First-principles data

compound  system  theory  remark  E(solute at its most stable site on either fracture surface) − E(solute on an interstitial site in bulk Ir) [eV]
Ir (fcc) sigma-7 (321)[-111] symmetric tilt grain boundary with B solute  one solute atom per 0.83 nm²  DFT-r2SCAN  not checked against measurements  -1.88